First-principles data

formula  system  method  average number of bonds formed with the substrate [per molecule]  average S–Ga bond length (molecule–surface) [angstrom]
unfunctionalized GaN(10-10)  ordered monolayer of the thiol C6HF5S (R-SH → RS* + H*, R = pentafluorophenyl, H* on a surface anion), surface density 2.43 molecules per nm², 2 in each cell  rev-vdW-DF2  1  2.29